We ran ωB97X-D3(BJ) on gaseous GaF3(thf) (name: trifluoro(tetrahydrofuran)gallium) and found that its largest F-Ga-O angle is 101 degrees.